First-principles data

GaN (gallium nitride), Fe-Sn pair (FeGa–SnGa), charge 0, spin 2, about Cs symmetry, nucleus: Ga with 4 N at 1.92 to 1.96 Å, 3.26 Å from the atom with the most spin, mean of 2 alike / DD-PBE0 on HSE06 geometries (remark: the isotropic part lacks core polarization) / isotropic hf interaction constant a of ⁶⁹Ga: 4.94 MHz / axial hyperfine coupling constant b of ⁶⁹Ga (with A∥ = a + 2b): 0.62 MHz